When F impurity in the Σ27 (115)/[1$\bar{1}$0] symmetrical tilt grain boundary of fcc Cu (one solute atom per 1.00 nm²) is calculated with r²SCAN (remark: not checked against measurements), the E(solute at its most stable site on either fracture surface) − E(solute on a substitutional site in bulk Cu) is -2.83 eV.